Calculated properties

We ran r²SCAN on Be_i in amorphous MoN (initially placed in the largest voids and relaxed, averaged over sites) (remark: this method missed its lab check; a learned potential made the glass; an estimate, as the glass settled further at some sites; single hops understate the barrier to diffusion) and found that its E_sol(TS) of the lowest-barrier hop, ref. bulk Be is 0.11 eV.
We ran PBEsol on r2SCAN geometries on Zn_i in amorphous Ru50Ti50 (initially placed in the largest voids and relaxed, averaged over sites) (remark: not checked against measurements; a learned potential made the glass; some hops don't start from their lowest state) and found that its E_sol(TS) of the lowest-barrier hop, ref. bulk Zn is 1.17 eV.